## Ce2FeGe4 (cerium iron germanide) (space group No. 38), +2% [100] uniaxial strain
PBEsol results
lattice parameter along the a axis: 4.201 Å
b: 4.166 Å
length of lattice vector c: 15.72 Å
crystal density: 7.562 g/cm³
mean nearest-neighbour distance: 2.575 Å
shortest center-to-vertex distance in the Fe coordination polyhedron: 2.299 Å